## bare tungsten (110) facet, etch step CCl4(g) → CCl (on 3 W) + 3 Cl (each on 3 W) (CCl4 breaking its C-Cl bond), 1.13 nm² cell
rev-vdW-DF2//r2SCAN+rVV10 results
remark: not checked against measurements
reaction energy (from the separated reactants to the product): -8.46 eV

## wurtzite Al$_{0.75}$Sc$_{0.25}$N alloyed with Ga at 8.33% of the cation sites, stress-free, one quasi-random Al32Sc12Ga4N48 cell
HSE results
remark: the same calculation in r2SCAN+rVV10 missed its lab check
optical permittivity perpendicular to c: 4.67
optical permittivity along c: 4.87

## anatase TiO$_{2}$ [#141], cerium on the titanium site
HSE results
distance from the Ce atom to its nearest neighbour, O (charge 0): 2.12 Å
displacement of the Ce atom from the lattice site (charge 0): 0.01 Å

## AlN(10-10), with one OH on each top Al and one H on each top N, C atom (in C6H18HfN3; bonded to 3 H and N; one of 6 alike) of the adsorbed product of the step O-H* + Hf(NMe2)4 → O-Hf(NMe2)3* + HNMe2, coverage 1.08 per nm²
HSE06 ΔSCF on r2SCAN+rVV10 geometries results
remark: not checked against measurements; the surface is metastable, as it has a lower form; the product may have lower forms
core-level C 1s binding-energy shift (relative to C bonded to 3 H and N in gaseous Hf(NMe2)4): -1.17 eV